First-principles data

Sn4Au3Ba [P4/mmm] / r2SCAN / elastic tensor component C11: 84.3 GPa / elastic tensor component C12: 63.5 GPa / elastic tensor component C13: 59.8 GPa / elastic tensor component C33: 88.0 GPa / elastic tensor component C44: 27.1 GPa / elastic tensor component C66: 22.4 GPa
BiYO3 [Pnma] / r2SCAN / elastic tensor component C44: 72.2 GPa / elastic tensor component C55: 50.4 GPa / elastic tensor component C66: 54.7 GPa